Calculated properties

Crystal, Case, Theory, Remark, Result
Ni substitutional at the Hf site of freestanding single-layer 1T-HfS2, -, HSE06, "such sites, shapes and spins missed their lab check", nearest-neighbor distance of the Ni atom (to S) in the -2 charge state 2.53 angstrom; net Bader charge of Ni in the -2 charge state 0.95 e
2H-tungsten disulfide, nickel replacing tungsten (NiW), HSE06, -, "closest nickel–sulfur distance, charge state 0 2.19 angstrom; displacement of Ni from the lattice site in charge state 0 0.56 angstrom; closest nickel–sulfur distance, charge state -1 2.37 angstrom; displacement of Ni from the lattice site in charge state -1 0.04 angstrom; closest nickel–sulfur distance, charge state -2 2.26 angstrom; displacement of Ni from the lattice site in charge state -2 0.44 angstrom"
hexagonal cadmium sulfide, nickel replacing cadmium (NiCd), DD-RSH-CAM, -, "closest nickel–sulfur distance, charge state 0 2.38 angstrom; displacement of Ni from the lattice site in charge state 0 0.06 angstrom"